{"formula": "IrTaO4", "sg": "I41md", "xc": "DFT-r2SCAN", "mean atoms-in-molecules (AIM) charge on Ir [e]": 1.57, "mean atoms-in-molecules (AIM) charge on Ta [e]": 2.97, "mean atoms-in-molecules (AIM) charge on O [e]": -1.14}
{"formula": "C4H18B2P2", "sg": "P21/c", "xc": "r²SCAN with spin–orbit coupling", "r2SCAN-calculated gap including spin-orbit effects [eV]": 6.00}
{"formula": "ordered Ba0.5Ca0.5CuSi", "sg": "P-3m1", "xc": "DFT-r2SCAN", "T_vis of a 10 nm film [%]": 45, "spectral width of the hyperbolic regime [eV]": 0.06, "mean imaginary dielectric constant ε₂ due to interband transitions at wavelengths of 800 to 2500 nm": 19}
{"formula": "Rb2AuTaS4", "sg": "Fddd", "xc": "r²SCAN+rVV10", "E_above_hull [meV/atom]": 41, "atomisation energy per atom [eV per atom]": 4.40, "crystal density [g/cm^3]": 4.93, "DFT+SOC formation energy [eV per atom]": -1.134}
{"formula": "Nb2Ru3Sn", "sg": "Cmmm", "xc": "DFT-r2SCAN", "niobium 4d occupation number per atom": 4.0, "band center ε_4d − EF of occupied Nb states [eV]": -3.45, "ruthenium 4d occupation number per atom": 7.4, "band center ε_4d − EF of occupied Ru states [eV]": -3.18, "tin 5s occupation number per atom": 1.2, "band center ε_5s − EF of occupied Sn states [eV]": -9.11}
{"formula": "Pd2PtAu", "sg": "R3m", "xc": "DFT-r2SCAN", "nearest-neighbour spacing d(Au–Au) [angstrom]": 2.79, "nearest-neighbour spacing d(Pd–Pd) [angstrom]": 2.79, "nearest-neighbour spacing d(Pt–Pt) [angstrom]": 2.79}
{"formula": "Sr2Ga3Ge4", "sg": "Cmce", "xc": "DFT-r2SCAN", "density of states at the Fermi level [per eV per atom]": 0.32}
{"formula": "Gd2Sc2Ge2C", "sg": "I4/mmm", "xc": "DFT-r2SCAN", "gadolinium 5d occupation number per atom": 1.9, "gadolinium 4f occupation number per atom": 7.0, "band center ε_4f − EF of occupied Gd states [eV]": -5.60, "scandium 3d occupation number per atom": 1.7, "germanium 4s occupation number per atom": 1.4, "band center ε_4s − EF of occupied Ge states [eV]": -8.34}
{"formula": "Nb6InSn", "sg": "Pm-3", "xc": "DFT-r2SCAN", "wavelength of the dip in reflectivity [nm]": 520, "reflectance at the dip minimum [%]": 54}
{"formula": "ordered InAs0.25P0.75", "sg": "P-43m", "xc": "DFT-HSE06", "computed minimum vertical gap between the valence and conduction bands [eV]": 1.15, "bandgap calculated with spin–orbit coupling (SOC) [eV]": 1.10}
{"formula": "NbV3Cr4", "sg": "P4/mmm", "xc": "DFT-r2SCAN", "resistivity–mean free path product along the worst axis [×10⁻¹⁶ Ω m²]": 7.55, "degree of transport spin polarisation [%]": -22}
{"formula": "NOF", "sg": "P212121", "xc": "r²SCAN+rVV10", "volume per atom [Å³ per atom]": 13.4}